A substitutional gold dopant neighboring a substitutional boron dopant in c-Si (charge 0, spin 1, about C1 symmetry, nucleus: B with 3 Si at 2.05 to 2.06 Å and 1 Au at 2.27 Å, part of the defect and with the most spin) was studied in r²SCAN on HSE06 geometries (remark: the ground state is unsure), where its ¹¹B quadrupolar coupling constant CQ equals 0.93 MHz and its site spin magnetisation (Voronoi-cell integration) equals 0.318 electrons.